DFT results

At the DFT-HSE06 level, La2MgTiO6 (P21/c) shows a calculated smallest direct gap of 4.94 eV and a calculated band gap in the presence of spin-orbit coupling of 4.92 eV.
According to HSE06+D3, triclinic In3AsSe6 (P-1) has a calculated smallest direct gap of 1.36 eV, a calculated band gap in the presence of spin-orbit coupling of 0.98 eV, a crystallographic density Dx of 6.06 g/cm3 and a formation energy ΔEcp relative to the most competing phases of 11 meV per atom.
According to DFT-HSE06, tetragonal SrAgCuGeS4 (I-4) has a calculated smallest direct gap of 2.08 eV and a calculated band gap in the presence of spin-orbit coupling of 1.86 eV.
According to DFT-HSE06, In2SiF6 (Fm-3m) has a calculated smallest direct gap of 4.69 eV and a calculated band gap in the presence of spin-orbit coupling of 4.67 eV.